Simulation summary

| Formula | Symmetry | System | Functional | Remark | net μ_spin per cell [μB] | Largest atomic spin magnetic moment [μB] |
|---|---|---|---|---|---|---|
| InGaAl2O6 | Cm | Zn substituting for Al (site 2 of 2), 1 in 6 | DFT (LDA) | doubtful | 0.000 | 0.000 |
| ordered MoS1.5Se0.25Te0.25 | No. 156 | Cl-on-S substitution (ClS) (site 5 of 6), sublattice concentration 1/18 | DFT (LDA) | doubtful | 0.039 | 0.010 |